Computed values

compound & symmetry & system & method & remark & isotropic ¹⁸³W hyperfine coupling a [MHz] \\
\hline
ordered Hf$_{0.5}$Zr$_{0.5}$O$_2$ & Pc, monoclinic & $\mathrm{H_{i}}$-$\mathrm{W_{Hf}}$ complex, polar orthorhombic phase, Hf and Zr in alternate (001) planes, charge -1, spin 1, about C1 symmetry, nucleus: W with 1 H at 1.70 Å and 6 O at 2.05 to 2.20 Å, part of the defect and with the most spin & PBEsol on HSE06 geometries & transition-metal guests' couplings missed their lab check; much of the isotropic part may be the PAW potential's error; the PAW potential made test molecules' isotropic parts too large; the orbital term is left out, and may be large; the isotropic part lacks core polarization & -89.6 \\